First-principles data

Compound & System & Functional & Remark & IR intensity per cell with the field normal to the surface [km/mol] \\
\hline
(101)-oriented alpha-cristobalite SiO$_{2}$ with 4.9 Q3 Si-OH surface sites per nm² & band of the Si-O stretch of OH bonded to Si (mixed with the symmetric N-C stretch of CH3 bonded to N; the higher in wavenumber of 2 such; one mode per cell) at the reacting site before the step O-Mo(NMe2)3* → O-MoH(NMe2)2* + MeN=CH2 (earlier: Mo(NMe2)4 binds at O-H and loses NMe2 as HNMe2), 1.6 nm² cell & PBEsol & not checked against measurements & 68 \\
Si(001)-(2×1) surface terminated with hydrogen except at the reaction site & band of the Ge-H stretch of GeH2 bonded to two Si (the lower in wavenumber of 2 such; one mode per cell) at the reacting site before the step Cl* + H* → HCl(g) (with one atom from each of two neighbouring top atoms that aren't dimerised (SiH-Cl and GeH-H); each site atom also has an outer H), 2.4 nm² cell & PBEsol & not checked against measurements & 4.5 \\
β-Si3N4(0001) with 6.0 NH2 and 6.0 NH per nm² & band of the bend of NH bonded to two Si (mixed with the wag of NH2 bonded to Si; torsion of NH2 bonded to Si; the lower in wavenumber of 2 such; one mode per cell) at the reacting site after the step Mo(CO)6 → Mo(CO)5* + CO, 1.5 nm² cell & r²SCAN+rVV10 & not checked against measurements; the product may have lower forms; less sure, as it couples to atoms that were held & 3.5 \\